{"compound": "2H-MoSSe", "space_group": "#186", "system": "-1% equibiaxial strain in (0001)", "method": "GFN1-xTB (tight binding)", "remark": "doubtful: it relaxed to a cell whose proportions differ from the given one's by over 8%", "strain energy per atom [meV/atom]": 2.007, "mean in-plane stress σ∥ (positive = tensile) [GPa]": -1.724}